When HfRu2Si2 in I4/mmm is calculated with WC, the electronic DOS in a window of about ±0.2 eV centered on the Fermi energy is 0.348 states/eV per atom.